Computed values

Calculations on rhombohedral C2 Hf1 Ta1 V1 in R3m with vdW-DF3-opt1 yield a computed bandgap of 0.00 eV.
Calculations on the (100) surface of Ca2LaIr in Pnma (7.5 Å film) with vdW-DF-cx yield a computed bandgap of 0.00 eV.